Computed values

When the gas-phase dissociative ionization e⁻ + AsMe2(OtBu) → AsMe(OtBu) + CH3⁺ + 2 e⁻ is calculated with PBE0-D3(BJ)//ωB97X-D3(BJ) (remark: not checked against measurements), the thermochemical threshold energy at 0 K is 12.62 eV.
We ran r2SCAN+rVV10 on rock-salt MgO with 4 Al for Mg and 2 Mg vacancies per 16 formula units (most stable configuration found, fully relaxed, C2/m symmetry, pseudocubic a ≤ b ≤ c) (remark: not checked against measurements) and found that its lattice constant a is 4.107 Å, its lattice constant b is 4.121 Å, its lattice constant c is 4.133 Å, its volume per formula unit is 17.49 Å³ and its largest deviation of a cell angle from 90° is 0.1 degrees.
We ran HISS on the Si_Hf–Va_O complex in HfZrO4 (space group Pc, no. 7) (O site, 2 Hf + 2 Zr neighbours at a mean 2.19 Å, net moment 1 μB at charge +1 and 0 μB at charge 0, metastable form at charge 0) (remark: one charge is never the lowest (negative U); this method missed its lab check) and found that its transition level above valence band (+1/0) is 4.88 eV and its transition level below conduction band (+1/0) is 1.62 eV.
When a Ga atom (bonded to 4 O; 3.56 Å from the defect) at an O vacancy (charge +2; the missing O was bonded to 3 Ga; nearest metals Ga at 2.4 Å, Ga at 2.8 Å, Ga at 2.9 Å, Ga at 3.2 Å and Ga at 3.3 Å) in amorphous oxide with a metal composition of In:Ga:Zn = 1:4:1 is calculated with LAK on r2SCAN geometries (remark: such values missed their lab check; a learned potential made the glass; includes a lasting rearrangement of the glass; the sign means little, as η is near 1), the quadrupole coupling C_Q of ⁷¹Ga is 19.9 MHz.
We ran r2SCAN meta-GGA on an O atom (bonded to 3 Ga; 2.07 Å from the defect) at an O vacancy with two H 3.9 and 4.1 Å away (charge 0; as two H on metals; the missing O was bonded to 3 Ga; the metals nearest to the vacant site are Ga at 2.1 Å, Ga at 2.1 Å, Ga at 2.8 Å, Ga at 2.9 Å and Ga at 2.9 Å) in amorphous indium gallium oxide with an atomic In:Ga ratio of 1:5 (remark: such values missed their lab check; a learned potential made the glass; includes a lasting rearrangement of the glass) and found that its quadrupole coupling C_Q of ¹⁷O is 5.76 MHz and its field-gradient asymmetry η is 0.14.
When the band of the symmetric stretch of H bonded to Ge and Si (one mode per cell) at the reacting site after the step Ge2H6(g) → Ge2H5* + H* (at the two atoms of one dimer (bare Si and bare Ge)) on clean Si(001)-2×1 (2.4 nm² cell) is calculated with GGA-PBEsol (remark: not checked against measurements; the product may have lower forms; rough, from few k-points), the infrared intensity (per cell, summed over both in-plane directions) is 56 km/mol.
We ran DD-PBE0 on HSE06 geometries on the C_O–Ta_Hf complex in o-HfO2 (space group Pca2_1, no. 29) (charge 0, spin 1/2, on the O site with 3 Hf at a mean 2.10 Å, about C1 symmetry, nucleus: O with 3 Hf at 2.04 to 2.14 Å, 2.73 Å from the atom with the most spin) (remark: this charge is never the stable one; the electron may be partly the host's own) and found that its isotropic ¹⁷O hyperfine coupling a is -16.3 MHz, its axial ¹⁷O hyperfine coupling b (A∥ = a + 2b) is -5.99 MHz, its quadrupole coupling eQVzz/h of ¹⁷O is 1.77 MHz and its net spin on the atom (in its Voronoi cell) is 0.039 electrons.
We ran ωB97M-V/SMD//B3LYP-D4 on the first transition state in the aqueous cleavage of the Si-O bond of SiF2-O in the ring SiF2O(SiH2O) (a cluster model of strained SiO2) by HF with H3O⁺ (3 further explicit waters, etchant at 1 mol/L, its parts already together, associative path; at this point: Si-F forms and H transfer) and found that its Si-O Wiberg bond order (bond to the leaving group) is 0.71, its intrinsic atomic orbital charge on the central Si is 2.02 e, its intrinsic atomic orbital charge on the leaving O is -1.03 e and its Si-F Wiberg bond order (forming bond) is 0.13.